With HSE06 ΔSCF on r²SCAN+rVV10 geometries, we obtain for a C atom (in C3H10N, which has no bond to the surface; bonded to 3 H and C) of reacted HNEtMe (turned into C3H10N (with H from the slab, with no bond to the surface)) on α-quartz SiO2(0001) with 9.7 geminal silanols per nm² (coverage 0.70 per nm²) (remark: its lab check passed, but had no case like this; other products may be lower) a binding energy E_b of the carbon 1s level with respect to the vacuum level of the surface without adsorbates (calibrated to one measured line) of 291.13 eV.
With PBEsol ΔSCF on r²SCAN+rVV10 geometries, we obtain for a C atom (in C5H4; bonded to 2 C, and to 2 Mo of the surface) of the adsorbed product of the step C5H5* → C5H4* + H* (earlier: Cp is adsorbed alone) on clean Mo(110) (coverage 0.89 per nm²) (remark: its lab check passed, but had no case like this; the product may have lower forms) a C 1s core-level binding energy (CLBE, Fermi-level reference, aligned to one measured peak) of 284.08 eV.
With PBEsol ΔSCF on r²SCAN+rVV10 geometries, we obtain for a C atom (bonded to 3 H and O; one of 3 alike) of intact adsorbed Si(nPr)(OMe)3 on hydroxylated m-HfO2(-111) slab with 2.3 singly coordinated and 2.3 bridge-bonded OH groups per nm² of surface (coverage 0.76 per nm²) (remark: its lab check passed, but had no case like this) a binding energy E_b of the carbon 1s level with respect to the vacuum level of the surface without adsorbates (calibrated to one measured line) of 291.20 eV.
With HSE06 ΔSCF on r²SCAN+rVV10 geometries, we obtain for a C atom (in C6H6N; bonded to H and 2 C; C-C 1.39 to 1.40 Å) of the adsorbed product of the step OH* + aniline → NHPh* + H2O on Y2O3(111) (bixbyite, hydroxylated, bridging OH: 3.1 nm⁻²) (coverage 0.52 per nm²) (remark: its lab check passed, but had no case like this; the product may have lower forms) a binding energy E_b of the carbon 1s level with respect to the vacuum level of the surface without adsorbates (calibrated to one measured line) of 288.41 eV.
With RPBE ΔSCF on r²SCAN+rVV10 geometries, we obtain for a C atom (bonded to 2 H, C and Si) of intact adsorbed Si(nPr)Cl3 on bare TiN(100) (coverage 0.86 per nm²) (remark: its lab check passed, but had no case like this; at best metastable, as a reacted form is lower; a bond of the surface opens; the hole is probably overscreened in this small cell) a C 1s core-level binding energy (CLBE, Fermi-level reference, aligned to one measured peak) of 285.06 eV.
With r²SCAN ΔSCF on r²SCAN+rVV10 geometries, we obtain for a C atom (in C3H7Cl2Si; bonded to 3 H and C) of reacted Si(nPr)Cl3 (split into C3H7Cl2Si (on O) and Cl (with no bond to the surface)) on amorphous Al2O3 with 7.2 OH groups/nm² (coverage 0.90 per nm²) (remark: its lab check passed, but had no case like this; one small patch, and a learned potential made the glass; the surface is metastable, as it has a lower form; other products may be lower) a binding energy E_b of the carbon 1s level with respect to the vacuum level of the surface without adsorbates (calibrated to one measured line) of 289.85 eV.
Calculations on a C atom (bonded to 3 H and C) of gaseous acetaldehyde (MeCHO) (isolated molecule) with PBEsol ΔSCF on r²SCAN+rVV10 geometries yield a C 1s binding energy (referenced to the vacuum level, calibrated to one measured line) of 291.48 eV and a XPS chemical shift of C 1s vs. C bonded to 4 H in CH4(g) of 0.64 eV.
Calculations on a C atom (bonded to 2 H, C and Ru; one of 2 alike) of intact adsorbed tricarbonyl(2,3-dimethylbutadiene)ruthenium on bare RuAl(110) (coverage 1.00 per nm²) with PBEsol ΔSCF on r²SCAN+rVV10 geometries (remark: its lab check passed, but had no case like this; at best metastable, as a reacted form is lower) yield a C 1s core-level binding energy (CLBE, Fermi-level reference, aligned to one measured peak) of 283.81 eV.
Calculations on a C atom (in C3H7Cl2Si; bonded to 2 H and 2 C) of the adsorbed product of the step Si-H* + Si(nPr)Cl3 → Si-Si(nPr)Cl2* + HCl on H–Si(100)(2×1) with one Si–H bond per dimer atom (coverage 0.85 per nm²) with r²SCAN ΔSCF on r²SCAN+rVV10 geometries (remark: its lab check passed, but had no case like this; the product may have lower forms) yield a binding energy E_b of the carbon 1s level with respect to the vacuum level of the surface without adsorbates (calibrated to one measured line) of 289.50 eV.
With HSE06 ΔSCF on r²SCAN+rVV10 geometries, we obtain for a C atom (bonded to O and Mn; one of 3 alike) of gaseous tricarbonyl(methylcyclopentadienyl)manganese (Mn(MeCp)(CO)3) (isolated molecule) (remark: its lab check passed, but lacked some of these elements) a C 1s binding energy (referenced to the vacuum level, calibrated to one measured line) of 293.02 eV and a XPS chemical shift of C 1s vs. C bonded to 4 H in CH4(g) of 2.18 eV.
With PBEsol ΔSCF on r²SCAN+rVV10 geometries, we obtain for a C atom (bonded to 3 H and Si; one of 2 alike) of intact adsorbed SiMe2(NMe2)2 on bare Co(0001) (coverage 1.19 per nm²) (remark: its lab check passed, but had no case like this; the hole is probably overscreened in this small cell) a C 1s core-level binding energy (CLBE, Fermi-level reference, aligned to one measured peak) of 284.60 eV.
With PBEsol ΔSCF on r²SCAN+rVV10 geometries, we obtain for a C atom (in C6H18HfN3; bonded to 3 H and N; one of 6 alike) of the adsorbed product of the step Hf(NMe2)4 → Hf(NMe2)3* + NMe2* on bare hexagonal La2O3(0001) (coverage 0.83 per nm²) (remark: its lab check passed, but had no case like this; the product may have lower forms; a little less sure, as it converged slowly) a binding energy E_b of the carbon 1s level with respect to the vacuum level of the surface without adsorbates (calibrated to one measured line) of 289.58 eV.
With PBEsol ΔSCF on r²SCAN+rVV10 geometries, we obtain for a C atom (in C3H9Si; bonded to 3 H and Si; one of 3 alike) of the adsorbed product of the step SiMe3(NMe2) → SiMe3* + NMe2* on clean Cu(111) (coverage 1.14 per nm²) (remark: its lab check passed, but had no case like this; the product may have lower forms) a C 1s core-level binding energy (CLBE, Fermi-level reference, aligned to one measured peak) of 283.68 eV.
With HSE06 ΔSCF on r²SCAN+rVV10 geometries, we obtain for a C atom (bonded to 3 H and C; C-C 1.53 Å; 0.6 Å above the adsorbate-free surface's top heavy atom) of intact adsorbed GaEt3 on pristine surface of amorphous InGaZnO4 (coverage 0.86 per nm²) (remark: its lab check passed, but had no case like this; one small patch, and a learned potential made the glass; partly dissociated, with a bond stretched by over 18%; at best metastable, as a reacted form is lower) a binding energy E_b of the carbon 1s level with respect to the vacuum level of the surface without adsorbates (calibrated to one measured line) of 290.04 eV.
Calculations on a C atom (bonded to 3 H and Al; one of 3 alike) of intact adsorbed AlMe3 on amorphous Si3N4 bearing 4.3 NH2 groups and 4.3 NH groups per square nanometer (coverage 0.86 per nm²) with r²SCAN ΔSCF on r²SCAN+rVV10 geometries (remark: its lab check passed, but had no case like this; one small patch, and a learned potential made the glass; the surface is metastable, as it has a lower form) yield a binding energy E_b of the carbon 1s level with respect to the vacuum level of the surface without adsorbates (calibrated to one measured line) of 287.02 eV.
Calculations on a C atom (bonded to H, N and C; one of 2 alike) of gaseous 1,4-di-tert-butyl-1,4-diazabutadiene (tBu-dad) (isolated molecule) with PBEsol ΔSCF on r²SCAN+rVV10 geometries yield a C 1s binding energy (referenced to the vacuum level, calibrated to one measured line) of 291.15 eV and a XPS chemical shift of C 1s vs. C bonded to 4 H in CH4(g) of 0.31 eV.
Calculations on a C atom (bonded to H and 2 C, and to 2 Ru of the surface) of intact adsorbed 3-hexyne on H-covered Ru(0001) (θ = 1 ML, fcc sites) (coverage 0.99 per nm²) with PBEsol ΔSCF on r²SCAN+rVV10 geometries (remark: its lab check passed, but had no case like this; at best metastable, as a reacted form is lower; a bond of the surface opens) yield a C 1s core-level binding energy (CLBE, Fermi-level reference, aligned to one measured peak) of 284.31 eV.
With RPBE ΔSCF on r²SCAN+rVV10 geometries, we obtain for a C atom (bonded to 3 H and C; one of 3 alike) of gaseous dicobalt hexacarbonyl tert-butylacetylene (CCTBA) (isolated molecule) a C 1s binding energy (referenced to the vacuum level, calibrated to one measured line) of 290.43 eV and a XPS chemical shift of C 1s vs. C bonded to 4 H in CH4(g) of -0.41 eV.
With PBEsol ΔSCF on r²SCAN+rVV10 geometries, we obtain for a C atom (bonded to 3 H and Si; one of 3 alike) of intact adsorbed SiMe3(NMe2) on clean W(110) (coverage 0.88 per nm²) (remark: its lab check passed, but had no case like this; the hole is probably overscreened in this small cell; a charge-transfer final state, so the main line may lie higher) a C 1s core-level binding energy (CLBE, Fermi-level reference, aligned to one measured peak) of 285.11 eV.
With PBEsol ΔSCF on r²SCAN+rVV10 geometries, we obtain for a C atom (in C2H5S; bonded to 2 H, C and S) of the adsorbed product of the step OH* + EtSH → SEt* + H2O on hydroxylated m-ZrO2(-111) at a bridging OH coverage of 4.5 nm⁻² (coverage 0.75 per nm²) (remark: its lab check passed, but had no case like this; the product may have lower forms) a binding energy E_b of the carbon 1s level with respect to the vacuum level of the surface without adsorbates (calibrated to one measured line) of 289.37 eV.
Calculations on a C atom (bonded to 3 H and Si; one of 3 alike) of intact adsorbed SiMe3(OMe) on clean Ir(111) (coverage 0.98 per nm²) with RPBE ΔSCF on r²SCAN+rVV10 geometries (remark: its lab check passed, but had no case like this) yield a C 1s core-level binding energy (CLBE, Fermi-level reference, aligned to one measured peak) of 283.59 eV.